DFT results

At the r2SCAN meta-GGA level, Sc4OsCl4 in C2/c (at 300 K) shows a median phonon MFP for thermal transport of 24 nm, a median phonon group velocity (heat-carrying modes) of 2.6 km s⁻¹ and a median lifetime of heat-carrying phonons of 8.0 ps.
At the r2SCAN meta-GGA level, Y2CuB4O10 in P21/c (at 600 K) shows a median phonon MFP for thermal transport of 18 nm, a median phonon group velocity (heat-carrying modes) of 4.1 km s⁻¹ and a median lifetime of heat-carrying phonons of 5.1 ps.
At the r2SCAN meta-GGA level, monoclinic Gd2W2O9 in #14 (temp. 300 K) shows a median phonon MFP for thermal transport of 21 nm, a median phonon group velocity (heat-carrying modes) of 2.3 km s⁻¹ and a median lifetime of heat-carrying phonons of 9.0 ps.
According to r2SCAN+rVV10, Sr3Ca3TiS8 in R-3m (at 600 K) has a median phonon MFP for thermal transport of 23 nm, a median phonon group velocity (heat-carrying modes) of 2.9 km s⁻¹ and a median lifetime of heat-carrying phonons of 8.0 ps.
According to r2SCAN meta-GGA, monoclinic Gd2Zr2O7 in #12 (temp. 600 K) has a median phonon MFP for thermal transport of 14 nm, a median phonon group velocity (heat-carrying modes) of 2.8 km s⁻¹ and a median lifetime of heat-carrying phonons of 4.9 ps.
At the r2SCAN meta-GGA level, CuSc5S8 in F-43m (at 300 K) shows a median phonon MFP for thermal transport of 63 nm, a median phonon group velocity (heat-carrying modes) of 2.8 km s⁻¹ and a median lifetime of heat-carrying phonons of 19 ps.
At the r2SCAN+rVV10 level, tetragonal BiIn2S4 in #126 (temp. 300 K) shows a median phonon MFP for thermal transport of 24 nm, a median phonon group velocity (heat-carrying modes) of 1.6 km s⁻¹ and a median lifetime of heat-carrying phonons of 16 ps.
At the r2SCAN meta-GGA level, tetragonal Cu3PS4 in #121 (temp. 300 K) shows a median phonon MFP for thermal transport of 80 nm, a median phonon group velocity (heat-carrying modes) of 2.8 km s⁻¹ and a median lifetime of heat-carrying phonons of 29 ps.